- polar orthorhombic (Pca21) HfO2 with Ba on 3.12% of the cation sites and compensating vacancies on 1.56% of the O sites, uniform switching through the tetragonal structure, (001) film, ε_biax = -3%, one quasirandom Hf31BaO63 cell: r2SCAN+rVV10 (remark: not checked against measurements) transition-state energy for polarization switching, relative to the initial polar state 111.2 meV per formula unit, reaction energy of polarization switching, E_final − E_initial, without dopant rearrangement 67.5 meV per formula unit, c-axis spontaneous polarization, half the polarization change on switching 56.9 μC cm⁻²
- polar orthorhombic (Pca21) ZrO2 with Sr on 3.12% of the cation sites and compensating vacancies on 1.56% of the O sites, (111)-oriented film at -1% biaxial strain, single Zr31SrO63 special quasirandom structure, lowest unconstrained polarization-switching path found for 32 formula units: DFT-LDA (remark: not checked against measurements) transition-state energy for polarization switching, relative to the initial polar state 30.5 meV per formula unit
- wurtzite AlN with 4.17% Ti on the cation sublattice and 4.17% C on the anion sublattice, σ = 0, Al46Ti2C2N46 SQS (one configuration), homogeneous P reversal, wurtzite → h-BN-like → inverted wurtzite: HSE06 on r2SCAN+rVV10 geometries (remark: not checked against measurements) transition-state energy for polarization switching, relative to the initial polar state 201.1 meV per formula unit
- HfO2 (polar orthorhombic, No. 29) doped with V on 3.12% of cation sites and N on 1.56% of anion sites, no applied stress, one quasirandom Hf31VO63N supercell, single-domain homogeneous reversal, Pbcm-mediated, O crossing from one side of the cation planes to the other: r2SCAN+rVV10 (remark: not checked against measurements) transition-state energy for polarization switching, relative to the initial polar state 159.6 meV per formula unit, reaction energy of polarization switching, E_final − E_initial, without dopant rearrangement 0.1 meV per formula unit, c-axis spontaneous polarization, half the polarization change on switching 69.7 μC cm⁻²
- wurtzite GaN with Gd on 33.3% of the cation sites, stress-free, one quasi-random Ga32Gd16N48 cell, uniform polarization reversal through the layered hexagonal structure: r2SCAN meta-GGA (remark: not checked against measurements) transition-state energy for polarization switching, relative to the initial polar state 280.2 meV per formula unit, reaction energy of polarization switching, E_final − E_initial, without dopant rearrangement 1.2 meV per formula unit
- polar orthorhombic (Pca21) HfO2 with La on 6.25% of the cation sites, Ce on 3.12% of the cation sites and compensating vacancies on 1.56% of the O sites, stress-free, one quasi-random Hf29La2CeO63 cell, uniform polarization reversal through the tetragonal structure: r2SCAN meta-GGA (remark: not checked against measurements; the tetragonal structure is distorted) transition-state energy for polarization switching, relative to the initial polar state 64.2 meV per formula unit, reaction energy of polarization switching, E_final − E_initial, without dopant rearrangement 34.2 meV per formula unit, c-axis spontaneous polarization, half the polarization change on switching 44.5 μC cm⁻²
- polar orthorhombic (Pca21) ZrO2 with Mg on 3.12% of the cation sites and compensating vacancies on 1.56% of the O sites, (001) thin film, in-plane biaxial strain -1%, one Zr31MgO63 quasirandom supercell, homogeneous ferroelectric switching along the polar/spacer layer-exchange path: DFT (PBEsol) (remark: not checked against measurements) transition-state energy for polarization switching, relative to the initial polar state 42.5 meV per formula unit, reaction energy of polarization switching, E_final − E_initial, without dopant rearrangement 22.0 meV per formula unit, c-axis spontaneous polarization, half the polarization change on switching 53.2 μC cm⁻²
- B-substituted wurtzite Ga0.75Sc0.25N (12.5% cation-site substitution), fully relaxed, one Ga30Sc12B6N48 SQS, lowest unconstrained polarization switching pathway found for 48 f.u.: DFT-LDA (remark: not checked against measurements) transition-state energy for polarization switching, relative to the initial polar state 60.3 meV per formula unit